Calculated properties

## O vacancy occupied by two H in amorphous In-Ga-Zn oxide with In:Ga:Zn = 4:1:1
HISS results
remark: a learned potential made the glass; not checked against measurements
standard deviation over sites of the transition level (+2/0): 0.28 eV
standard deviation over sites of the transition level (+2/0, after any downhill hop at each charge): 0.26 eV